First-principles data

Within harmonic transition-state theory on r2SCAN+rVV10//rev-vdW-DF2, H2O* → OH* + H* on Mo(110) precovered with 10.7 O/nm² (slab area 1.12 × 10⁻¹⁴ cm² per cell) (remark: the same calculation in rev-vdW-DF2 missed its lab check on clean surfaces' barriers; the layer has a lower arrangement that the search missed; counts from the reactant's rearranged layer; any barrier to entering the layer is left out) is found to have a common logarithm of the reaction probability per surface collision from the gas phase at 300 °C, layer blocking not included of -1.4.

the surface reaction Al(CH3)3(ads) → Al(CH3)2(ads) + CH3(ads) on Rh(111) at an initial CH3 coverage of 7.0 nm⁻² (slab area 1.01 × 10⁻¹⁴ cm² per cell) was studied in harmonic transition-state theory on RPBE//rev-vdW-DF2 (remark: the saddle has no imaginary mode on a rigid slab; the saddle is mainly another motion than the bond's breaking; may be too fast, as any rise to the separated fragments isn't counted), where its common logarithm of the reaction probability per surface collision from the gas phase at 300 °C, layer blocking not included equals -27.9.